Calculated properties

At the r2SCAN ΔSCF on r2SCAN+rVV10 geometries level, a surface Ti atom (bonded to 5 N, and to N of the adsorbate; 0.1 Å below the adsorbate-free surface's top heavy atom) beside intact adsorbed MeNH2 on bare (100) face of TiN (coverage 0.86 per nm²) (remark: its lab check passed, but had no case like this; its calibration, in a metal, may not carry over) shows a core-level Ti 2p3/2 binding energy (from the Fermi level, calibrated to one measured line) of 454.88 eV.